Computed values

r2SCAN gives SrZnIn6 (P4/mmm) a g(E_F) of 0.28 per eV per atom.

r2SCAN gives Au₂Ga₃ (#164) a g(E_F) of 0.33 per eV per atom.

r2SCAN predicts that NbNi₂Pt₈ (#12) has a g(E_F) of 0.95 per eV per atom.

r2SCAN predicts that Ni2Au2In (Imma) has a g(E_F) of 0.48 per eV per atom.